Hg4SSeTe2 (Ama2); WC (remark: doubtful: it includes the strain energy of another functional's geometry); relative energy vs. I-42m ordering: -5.978 meV/atom